{"compound": "Mn3FeCo4", "space_group": "P4/mmm", "method": "OFR2", "maximum on-site magnetic moment [Bohr magnetons]": 2.93, "volume magnetization μ0M [T]": 2.20, "magnitude of the spin polarisation P at the Fermi energy [%]": 85, "energy of the lowest non-ferromagnetic order relative to the ferromagnetic state [meV per magnetic atom]": 104}